First-principles data

## HgZn2S3 (P3m1), Se substituting for S (site 5 of 6), 1 in 18
r2SCAN results
substitution energy: 0.22 eV